Computed values

Formula & Symmetry & Case & Method & Remark & Top optical phonon [cm-1] \\
\hline
ScCo2Sn & Fm-3m & at 15 GPa & HISS & doubtful; without LO-TO splitting & 311 \\